{"compound": "AgCu2Al", "space_group": "P4mm", "method": "DFT-LDA", "D(E) averaged from about 0.4 eV below to about 0.4 eV above E_F [states/eV per atom]": 0.263}
{"compound": "Ta3W2Mo3 (0 1 0)", "space_group": "Immm", "system": "4.5 Å film", "method": "HSE06 hybrid DFT", "D(E) averaged from about 0.2 eV below to about 0.2 eV above E_F [states/eV per atom]": 0.859}
{"compound": "BaAuZnGa2", "space_group": "I-4m2", "system": "(100) surface, 9.2 Å film", "method": "r2SCAN meta-GGA", "WF [eV]": 3.56}
{"compound": "CdIn2GeN4", "space_group": "I-42m", "system": "neutral Ar interstitial defect (Ar_i), 32-atom cell, from the pure elements", "method": "r2SCAN meta-GGA", "E_f [eV]": 7.74}